formula & symmetry & system & measured & method & remark & work function φ [eV] \\
\hline
CaNiGe & P4/nmm & (100) surface, 12.4 Å film & - & DFT-HSE06 & - & 3.28 \\
Al$_2$Pd$_4$YCa(11-20) slab & P-6m2 & 6.5 Å slab & - & HSE12s & - & 3.68 \\
alpha-Ta(001) slab & - & 8.2 Å slab & work function 4.15 eV (single crystal, (001) face) & SCAN+rVV10 & - & 3.86 \\
PtLa & - & slab model of the (110) surface, roughly 13 Å in thickness, outermost La sites occupied by Gd & - & DFT-HSE06 & - & 3.50 \\
AlTi$_5$Sb$_2$(101) slab & I4/mcm & 9.2 Å slab & - & DFT-HSE06 & - & 3.82 \\
SnCuAuAg & - & slab model of the (010) surface, ca. 9 Å thick, in the ordered crystal's own setting, outermost Ag sites occupied by In & - & DFT-PBEsol & - & 4.26 \\
AuLa$_2$Ge(110) slab & Fm-3m & 5.3 Å slab & - & DFT-r2SCAN & - & 2.86 \\
SrAu2Ag2 & I4/mmm & (100) surface, 8.3 Å film & - & DFT-r2SCAN & - & 3.45 \\
NiCoRu$_2$Ge$_4$(010) slab & Cm & 9.3 Å slab & - & DFT-r2SCAN & - & 4.85 \\
PtCuAl & F-43m & (110) surface, 4.1 Å film & - & DFT-r2SCAN & - & 4.62 \\
Rh$_2$Mg$_2$Sr(100) slab & P4/mbm & 3.9 Å slab & - & DFT-r2SCAN & doubtful & 3.07 \\
TiAsS4 & P2/m & sheet, 1 layer & - & TASK & - & 6.03 \\